First-principles data

| formula | symmetry | case | measured | theory | remark | magnetic moment per atom [μB/atom] |
|---|---|---|---|---|---|---|
| VSn2 | P6422 | (0001) surface, 4.9 Å film | - | HSEsol | - | 1.2 |
| PtCu₂ | - | (001) slab, approximately 11 Å thick, with Fe on the outermost Cu sites | - | DFT-PBEsol | - | 0.6 |
| SrMnSi | - | (100) slab, around 10 Å in thickness, indices relative to the ordered structure's axes, outermost Sr exchanged for Ba | - | DFT-PBEsol | - | 0.7 |
| YU₃Bi₄ | Pm3̄m, #221 | - | - | DFT-r2SCAN | - | 1.1 |
| NbCrS₅ | P2₁/m, #11 | two-dimensional structure, 2 ML | - | DFT-r2SCAN | - | 0.4 |
| HfIrCoIn | F4̄3m, #216 | (110) facet, 4.5-Å-thick slab | - | DFT-r2SCAN | - | 0.2 |
| V₂CoOs | P4/mmm, #123 | - | - | DFT-HSE06 | - | 0.7 |
| CsMnBiCl₆ | P312, #149 | (112̄0) facet, 13.7-Å-thick slab | - | AM05 | - | 0.6 |
| Ti₃AlIr₄Co₁₆ | P4̄3m, #215 | - | - | revTPSS | doubtful | 1.1 |
| FeB | Pnma, #62 | - | saturation moment per atom 0.56 μB (extrapolated to 0 K) | OFR2 | - | 0.6 |
| MnPd₆Bi | P4/mmm, #123 | - | - | DFT-r2SCAN | - | 0.6 |
| Co₃PtNi₂ | - | (001) slab, approximately 10 Å thick, with Cu on the outermost Co sites | - | DFT-PBEsol | - | 0.9 |